{"formula": "TaNF3_ad on N-term. ε-TaN(10-11)", "xc": "rev-vdW-DF2", "shortest bond from adsorbate Ta to surface N [Å]": 2.11, "shortest bond from adsorbate Ta to surface Ta [Å]": 2.73, "shortest bond from adsorbate F to surface Ta [Å]": 2.04, "shortest bond from adsorbate N to surface Ta [Å]": 2.06, "longest Ta-F bond length within the adsorbate [Å]": 2.29, "Ta-N bond length within the adsorbate [Å]": 1.91}